DFT results

Within r2SCAN + T-matrix and Boltzmann transport, a Mn interstitial defect (Mn_i) in beta-carborundum (charge +2, 5 unpaired electrons, no free-carrier scattering, 1e20 defects/cm³) (remark: this method missed its lab check on dopants that give free carriers; the defect's scattering is probably a little low; leaves out scattering by the defect's spin or reorientation) is found to have an average inverse phonon lifetime due to defects at 2 THz of 0.38 ns⁻¹, an average inverse phonon lifetime due to defects at 3 THz of 2.5 ns⁻¹, an average inverse phonon lifetime due to defects at 4 THz of 12 ns⁻¹, an average inverse phonon lifetime due to defects at 6 THz of 210 ns⁻¹, an average inverse phonon lifetime due to defects at 8 THz of 130 ns⁻¹ and an average inverse phonon lifetime due to defects at 12 THz of 130 ns⁻¹.
Cu on Ga's site in wurtzite GaN (P63mc) (neutral, 2 unpaired electrons, 1e20 defects/cm³) was studied in PBEsol (partly with r2SCAN force constants) + T-matrix and Boltzmann transport (remark: the same calculation in r2SCAN missed its lab check; leaves out scattering by the defect's spin or reorientation; rough, as its electronic state depends on the k-points; sensitive to a small gap between the defect's levels), where its average inverse phonon lifetime due to defects at 1 THz equals 2.4 ns⁻¹, its average inverse phonon lifetime due to defects at 1.5 THz equals 20 ns⁻¹, its average inverse phonon lifetime due to defects at 2 THz equals 120 ns⁻¹, its average inverse phonon lifetime due to defects at 3 THz equals 83 ns⁻¹, its average inverse phonon lifetime due to defects at 4 THz equals 68 ns⁻¹ and its average inverse phonon lifetime due to defects at 6 THz equals 39 ns⁻¹.